Computed values

Within DD-PBE0 on HSE06 geometries, the Ag_Zn–Mg_Zn pair in B4 ZnO (charge 0, spin 1/2, about C1 symmetry, nucleus: Zn with 4 O at 1.96 to 1.99 Å, 3.06 Å from the atom with the most spin) (remark: the isotropic part lacks core polarization) is found to have an isotropic part of the zinc-67 hyperfine coupling of -5.53 MHz and a ⁶⁷Zn dipolar hyperfine coupling T (A∥ = a_iso + 2T) of 0.69 MHz.

Within HSE06 on r²SCAN geometries, an O atom (bonded to 3 Ga; 2.59 Å from the defect) at an O vacancy holding one H (charge -1; as H on metal; the missing O was bonded to 3 Ga; nearest metals Ga at 1.4 Å, Ga at 1.9 Å, Ga at 2.0 Å, Ga at 3.2 Å and Ga at 3.5 Å) in a-InGaO (In:Ga = 1:5) (remark: such values missed their lab check; a learned potential made the glass; metals trap two of the electrons, and in HSE06 such forms are almost never as stable as charge +1) is found to have a ¹⁷O C_Q of 6.40 MHz.

Within r²SCAN on PBEsol geometries, randomly placed Mo atoms on Ir sites in Ir [Fm-3m] (12.0 per 100 lattice sites) is found to have a rough proportion of the projected density of states (PDOS) at the Fermi energy due to iridium of 88 % and a rough proportion of the projected density of states (PDOS) at the Fermi energy due to molybdenum of 12 %.

Within ωB97M-V/SMD//B3LYP-D4, Si–Ge bond cleavage in SiH2(GeH3)-GeH3 (a cluster model of SiGe) by F⁻ in aqueous solution (1 additional explicit water molecule(s), etchant 1 mol/L, associative pathway) (remark: this method missed its lab check; the change with temperature is unreliable; with so few waters the barrier may be far off; ωB97M-V's barriers for Ge and SiGe are far above those from measured etch rates) is found to have a Δ‡G at 80 °C (greatest increase from the reactants or any preceding local minimum) of 47.4 kJ mol⁻¹ and a base-10 logarithm of the per-bond Eyring rate in s⁻¹ at 80 °C and an etchant concentration of 1 mol L⁻¹ of 5.9.

Within rev-vdW-DF2//r²SCAN+rVV10, the reaction S(g) → S(surface) on initially bare ZrN(100), after adsorbing 9.5 S per nm² (0.84 nm² cell) (remark: not checked against measurements; a rebuilt layer, which a real surface needn't reach; the slab may be too thin) is found to have an average reaction energy from zero to this coverage of -4.52 eV.

Cd on Ga's site next to a vacancy of Ga in wurtzite GaN [P63mc] (net spin 1 μB at charge +1 and 0 μB at charge 0) was studied in DD-r²SCAN (remark: the same atoms are lower as another defect; the carrier changes its orbital on the way; such barriers missed their lab check, and real ones can be far lower), where its classical electron capture barrier at charge +1 from the configuration coordinate diagram equals 0.98 eV, its Marcus electron-capture barrier, q = +1 equals 1.08 eV and its Marcus barrier for valence-band hole capture by the 0 charge state equals 0.19 eV.

the reaction 1/2 [Cu(iPr-amd)]2(g) → Cu(s) + CH3CH(CH3)NC(CH3)NC(CH3)CH3(g) + 1/2 H2(g) (iPr-amd: N,N'-diisopropylacetamidinate) was studied in r²SCAN+rVV10//rev-vdW-DF2 (remark: this method missed its lab check, putting depositions too far uphill), where its ΔE_rxn (electronic) equals 0.52 eV, its reaction Gibbs energy at 200 °C with all gaseous species at partial pressures of 1 bar equals -0.51 eV, its reaction Gibbs energy at 300 °C with all gaseous species at partial pressures of 1 bar equals -0.70 eV and its reaction Gibbs energy at 400 °C with all gaseous species at partial pressures of 1 bar equals -0.88 eV.

AlH(CH3)2 adsorbed on Al/Rh-terminated RhAl(110) precovered with 3.0 PF3 per nm² (1.01 nm² cell) was studied in optB88-vdW//rev-vdW-DF2 (remark: the same calculation in rev-vdW-DF2 missed its lab check on clean surfaces; a bond is so stretched that an adsorbate may be little more than its pieces), where its ΔΔE_ads vs. clean surface (positive = weaker binding) equals 0.20 eV.

Within HSE06-D3(BJ)//r²SCAN+rVV10 with a ωB97M-V cluster correction, the etch step (*O)3SiF + HF(g) → (*O)2SiF2 + *OH (HF breaking the Si-O back bond, with a neighbouring group of the surface as the proton's relay) on amorphous SiO2 with 1.4 free OH per nm² (at the Si that starts bonded to F at 1.58, O at 1.63, O at 1.63 and O at 1.65 Å, whose 1.63 Å bond breaks, 1.45 nm² cell) (remark: not checked against measurements; one patch of a glass that a learned potential made; one site of one small amorphous model; the surface is metastable, as it has a lower form) is found to have a reactant adsorption energy (negative if bound) of -0.55 eV.

the gas-phase ligand exchange Rh(hfac)(CO)2 + Si2H6 → RhH(CO)2 + CF3C(O)CHC(CF3)OSiH2SiH3 (hfac: hexafluoroacetylacetonate) was studied in ωB97M-V//ωB97X-D3(BJ) (remark: not checked against measurements), where its relative enthalpy ΔH of the singlet TS in step 2 of 2 at 298 K (separated reactants as zero) equals 102.1 kJ mol⁻¹.

Within ωB97M-V with measured sublimation enthalpies and rev-vdW-DF2's formation energy of the solid, the reaction Ti(CH3)2Cp2(g) + 12 H2(g) + 2 SiH4(g) → TiSi2(s) + 12 CH4(g) (remark: this method missed its lab check) is found to have a change in enthalpy on reaction, ΔH, at 298 K of -12.86 eV.

An O atom (bonded to 4 In; 3.09 Å from the defect) (the lower in coupling of 2 such) at an O vacancy holding two H (charge +2; as one H on metal and a hydroxyl; the missing O was bonded to 2 In and 1 Ga; nearest metals Ga at 1.8 Å, In at 2.0 Å, In at 2.3 Å, In at 3.2 Å and In at 3.5 Å) in a-InGaZnO (In:Ga:Zn = 10:1:1) was studied in LAK on r²SCAN geometries (remark: such values missed their lab check; a learned potential made the glass), where its ¹⁷O C_Q equals -1.60 MHz.